Calculated properties

formula, symmetry, case, functional, remark, result
Al3InP4, "P-43m, no. 215", "Nb at the In position (Nb_{In}), chemically ordered alloy", HSE06, less sure for a partly filled d or f shell; a charge may not be stable; the host's gap may be too narrow, ε(0/-) − E_v 2.39 eV; E_c − ε(0/-) 0.01 eV
monoclinic HfO2, P21/c, "Al on Hf's site next to a vacancy of O, on the O site with 4 Hf neighbours at a mean 2.20 Å, net spin 1 μB at charge 0 and 0 μB at charge -1, in a metastable form at charge 0", DD-r²SCAN, -, ε(0/-) − E_v 4.67 eV; E_c − ε(0/-) 1.91 eV
GaAlSb2, P-4m2, "interstitial Cl, an ordered alloy", DD-RSH-CAM, "a lower state may be missing; spin-orbit coupling matters here, and is left out; this method missed its lab check", ε(+/-) − E_v 0.41 eV; E_c − ε(+/-) 0.75 eV
MgO, Fm-3m, "Re on Mg's site, in its lowest form at each charge", DD-r²SCAN, not checked against measurements, "ε(2+/+) − E_v 4.69 eV; rate of change with pressure of E_T − E_V for the (+2/+1) level -13 meV/GPa; d(E_C − E_T)/dp, +2/+1 level 78 meV/GPa"
beta-Ga2O3, C2/m, "Cd on Ga's site, in its lowest form at each charge", r2SCAN, not checked against measurements, "ε(0/-) − E_v 0.48 eV; rate of change with pressure of E_T − E_V for the (0/-1) level 12 meV/GPa; d(E_C − E_T)/dp, 0/-1 level 33 meV/GPa"
Cr on Mo's site in free-standing monolayer MoSSe (Janus 2H), -, -, HSE06, such values missed their lab check, "ε(+/0) − E_v -0.09 eV; E_c − ε(+/0) 2.19 eV; Fermi-level position of the +1/0 charge-state transition, with the vacuum level as zero -6.16 eV; ε(0/-) − E_v 1.66 eV; E_c − ε(0/-) 0.45 eV; Fermi-level position of the 0/-1 charge-state transition, with the vacuum level as zero -4.41 eV"
monoclinic zirconium oxide, -, "N at the O position (N_{O}), O site with Zr coordination number 3 and average bond distance 2.09 Å, supercell moment 1 μB for charge +2, 0 μB for charge +1, metastable atomic arrangement for charge +2", r2SCAN, one charge is never the lowest (negative U); this method missed its lab check, ε(2+/+) − E_v 0.97 eV; E_c − ε(2+/+) 3.18 eV
Sc_i in a-SiN:H ([H] = 20 at.%), -, "ground-state site in each structural model, averaged over models", r²SCAN+rVV10 on r²SCAN geometries, not checked against measurements; the glass is a bond-switching model; the guest binds to a flaw of the glass in some cells, ε(3+/+) − E_v 0.76 eV; ε(+/0) − E_v 3.00 eV
Al7BN8, "Cm, no. 8", "Pt in an interstitial position (Pt_{i}), chemically ordered alloy", G₀W₀@r²SCAN + r²SCAN relaxation energies, "a lower state may be missing; spin-orbit coupling matters here, and is left out; less sure for a partly filled d or f shell; an unsure finite-size correction; the host's gap may be too narrow; not converged with the cell's size; not checked against measurements", ε(4+/2+) − E_v 0.55 eV
c-indium sesquioxide, -, "Rh at the In position (Rh_{In}), indium site having 6 oxygen neighbours, mean distance 2.18 Å, excess of spin-up over spin-down worth 2 μB at charge +2 and 1 μB at charge +1", DD-r²SCAN, the host itself traps this carrier about as well, ε(2+/+) − E_v 0.84 eV; E_c − ε(2+/+) 2.68 eV
LiNbO3-type lithium metatantalate, -, Ag at the Ta position (Ag_{Ta}), HSE06, less sure for a partly filled d or f shell; the carriers may be the host's own; a charge may not be stable; the host's gap is unsure, ε(4+/3+) − E_v 0.94 eV; E_c − ε(4+/3+) 4.49 eV; ε(3+/0) − E_v 1.24 eV; E_c − ε(3+/0) 4.19 eV
HfZrO4, P21, "Mn on Zr's site, an ordered alloy", HSE06, less sure for a partly filled d or f shell; the host's gap may be too narrow; this method missed its lab check, ε(+/0) − E_v 0.87 eV; E_c − ε(+/0) 4.87 eV; ε(0/-) − E_v 1.79 eV; E_c − ε(0/-) 3.95 eV; ε(-/2-) − E_v 2.70 eV; E_c − ε(-/2-) 3.04 eV
alpha-quartz SiO2, P3221, "Al on Si's site next to a vacancy of O, net spin 0 μB at charge +1 and 1 μB at charge 0, in a metastable form at charge 0", HSE06, one charge is never the lowest (negative U), ε(+/0) − E_v 5.78 eV; E_c − ε(+/0) 2.04 eV
zircon-type ZrSiO4, -, C in an interstitial position (C_{i}), DD-RSH-CAM, a lower state may be missing; this method missed its lab check, ε(-/2-) − E_v 5.54 eV; E_c − ε(-/2-) 2.46 eV
cubic Sc2O3, Ia-3, "N on O's site next to a vacancy of O, in its lowest form at each charge", r2SCAN, its two charges lie on unlike sites or axes; not checked against measurements, "ε(+/0) − E_v 3.09 eV; rate of change with pressure of E_T − E_V for the (+1/0) level -6 meV/GPa; d(E_C − E_T)/dp, +1/0 level 15 meV/GPa"
stibnite antimony(III) sulfide, "Pnma, no. 62", As in an interstitial position (As_{i}), r²SCAN+rVV10 with HSE06 band edges, a lower state may be missing, ε(3+/+) − E_v 0.89 eV; E_c − ε(3+/+) 0.93 eV; ε(+/-) − E_v 1.11 eV; E_c − ε(+/-) 0.72 eV; ε(-/3-) − E_v 1.43 eV; E_c − ε(-/3-) 0.40 eV